Simulation summary

formula; space group; system; method; remark; result
Cd3 Mg1 Se1 Te3; No. 160; -; SG4; -; hole effective mass (harmonic mean over directions) 0.206 m_0
C7H6Bi2; No. 4; -; r2SCAN+rVV10; doubtful; hole effective mass (harmonic mean over directions) 0.875 m_0
Mg2CdZnS4; Cm; Cm order; r²SCAN; -; "hole effective mass (harmonic mean over directions) 0.548 m_0; energy per atom referenced to the R3m atomic arrangement -11.23 meV per atom"
Ca2 S1 Sb2 Sr2; No. 139; [001]–[110] shear strain: +4.5%; GLLB-SC; -; hole effective mass (harmonic mean over directions) 0.421 m_0
chalcopyrite magnesium silicon phosphide; -; -; PBEsol; -; "hole effective mass (harmonic mean over directions) 0.340 m_0; median optical transition energy 4.383 eV"
calcium nitride chloride (Ca2NCl); No. 166; [1-100]–[11-20] shear strain: +3%; LDA; doubtful; hole effective mass (harmonic mean over directions) 1.937 m_0
Al1 Ga4 In1 N8 Y2; No. 38; -; LAK; doubtful; hole effective mass (harmonic mean over directions) 2.341 m_0
Cs1 Sb1 Te2; No. 160; -; vdW-DF2; doubtful; hole effective mass (harmonic mean over directions) 2.147 m_0
rubidium uranate (Rb2UO4); No. 139; -; rVV10+U; -; hole effective mass (harmonic mean over directions) 3.570 m_0
Ge1 In2 O6 Zn1; No. 146; -; r²SCAN; -; hole effective mass (harmonic mean over directions) 1.919 m_0
Li7 O6 V1; No. 146; -; mBJ; -; hole effective mass (harmonic mean over directions) 1.423 m_0
Cl4 Cu5 F1; No. 139; -; r²SCAN; doubtful: the gap is so narrow that the bands may be inverted; hole effective mass (harmonic mean over directions) 3.154 m_0
silver aluminium sulfide (AgAlS2); No. 156; [1-100]–[0001] shear strain: +4.5%; r²SCAN; -; "hole effective mass (harmonic mean over directions) 0.722 m_0; strain energy 2.552 meV per atom; τ 0.993 GPa"
C10H14N4NiO10; No. 2; -; r2SCAN+rVV10; doubtful; hole effective mass (harmonic mean over directions) 4.765 m_0
RbKC2O2; Cmcm; -3% uniaxial strain along [010]; r²SCAN; doubtful; hole effective mass (harmonic mean over directions) 2.418 m_0
C3H9ClSi; P21/m; +1.8% shear strain between [001] and [010]; LDA; doubtful; hole effective mass (harmonic mean over directions) 2.041 m_0
MgLi2SiTe4; I-42m; -; r²SCAN; doubtful; hole effective mass (harmonic mean over directions) 1.006 m_0
As1 Ca1 I1 Zn1; No. 166; -; r2SCAN+D3(BJ); -; hole effective mass (harmonic mean over directions) 0.317 m_0
Hf3S5Se; Cm; -; HLE17; -; hole effective mass (harmonic mean over directions) 0.409 m_0
F5 La1 Sr1; No. 123; -; WC; -; hole effective mass (harmonic mean over directions) 2.401 m_0
Cd1 Ga4 P4 Se1; No. 160; -; AK13; -; hole effective mass (harmonic mean over directions) 0.355 m_0
LaSH; P-6m2; at 3 GPa; PBEsol; -; hole effective mass (harmonic mean over directions) 0.400 m_0
Be1 N4 Sc2 Si1; No. 121; in the unit cell of BeAl2SiN4; r²SCAN; -; "hole effective mass (harmonic mean over directions) 1.300 m_0; elastic modulus C11 346.6 GPa; elastic modulus C12 312.5 GPa; elastic modulus C13 320.5 GPa; elastic modulus C33 372.8 GPa"
chlorine (Cl); No. 12; -; r2SCAN+D3(BJ); doubtful; hole effective mass (harmonic mean over directions) 1.200 m_0